DFT results

clean strained Si(001)-(2×1), ε∥ = +1.5%, reaction SiH2Cl2(g) → SiH2Cl* + Cl* (dissociative adsorption; the two halves go to the two atoms of one dimer) at whichever two nearby dimer atoms give the lowest path (bare Si and bare Si), lateral cell area of 2.44 nm² by transition-state theory on RPBE//r2SCAN+rVV10 (remark: r2SCAN+rVV10 missed its lab check on barriers; a barrierless path may exist) => log10 of the rate of crossing the barrier in s⁻¹ (from the gas at 1 Torr, per free site, 400 °C) -1.7, log10 of the rate of crossing the barrier in s⁻¹ (from the gas at 1 Torr, per free site, 600 °C) -1.0, log10 of the rate of crossing the barrier in s⁻¹ (from the gas at 1 Torr, per free site, 800 °C) -0.5, log10 of the rate of crossing the barrier in s⁻¹ (from the gas at 1 Torr, per free site, 1000 °C) -0.1
the reaction Mo(N(CH3)2)4* → Mo(CH3NCH2)(N(CH3)2)3* + H* on Mo(321) by r2SCAN+rVV10//rev-vdW-DF2 (remark: this method puts whole depositions too far uphill) => reaction energy (each species adsorbed separately) -0.91 eV